We ran PET-MAD on rutile hafnium oxide (temperature: 300) and found that its κ_L along the highest-κ_L direction (BTE, MLIP, 300 K) is 31.24 W/m-K, its smallest eigenvalue of κ_lat (ML potential, phonon BTE, T = 300 K) is 21.91 W/m-K, its κ_ph anisotropy ratio (max/min, 300 K, MLFF + BTE) is 1.43, its direction-averaged LTC in the isotopically pure limit at 300 K (MLP-based phonon BTE) is 25.17 W/m-K, its mean relative phonon linewidth at 300 K (BTE, machine-learning potential) is 1.4 % and its Λ at κ_cum/κ_L = 0.5 (MLP-based phonon BTE, 300 K) is 41.0 nm.